Cr10ReW [P-1]
functional: PET-OMat-S (machine-learned potential)
GH: 118.5 GPa
Young's modulus (Voigt–Reuss–Hill average): 303.4 GPa
maximum zone-centre vibrational frequency of the computational cell: 336.1 cm^-1
ΔH_mix relative to WCr5 (C2/m) and ReCr5 (C2/m): -2.416 meV per atom
Voigt-Reuss-Hill Poisson ratio ν_VRH: 0.281
longitudinal acoustic velocity (polycrystalline average): 6.234 km/s